Compound  Space group  Functional  Cell volume per atom [Å3/atom]
Zr-Os-Pd-Hg compound Zr2OsPd2Hg2  I4/mmm, no. 139  r2SCAN meta-GGA  18.6